Crystal & System & Method & Remark & Result \\
\hline
H_i near the a-Al$_{2}$O$_{3}$/a-In$_{3}$GaZn$_{2}$O$_{8}$ interface & host a-Al$_{2}$O$_{3}$, depth from interface 1: 2.3 Å, bonded neighbors: 1 O at q = +1, 1 Ga and 1 In at q = -1 & r²SCAN & one site in one model; one charge is only metastable; its depth differs with its charge; the same calculation in HSE06 missed its lab check & +1/-1 CTL referenced to the VBM of amorphous In$_{3}$GaZn$_{2}$O$_{8}$ 2.36 eV \\
V_O + H near the interface of a-HfO$_{2}$ on a-In$_{3}$GaZn$_{2}$O$_{8}$ & 1.2 angstroms inside the In$_{3}$GaZn$_{2}$O$_{8}$ (amorphous) from interface 1 & HSE06 & one site in one model; the passivant doesn't stay bonded at the defect; a nearby site is lower; a lower state of another sort isn't counted; includes a wider rearrangement of the stack; its depth differs with its charge; this method missed its lab check & +3/+2 CTL referenced to the VBM of amorphous In$_{3}$GaZn$_{2}$O$_{8}$ 1.09 eV \\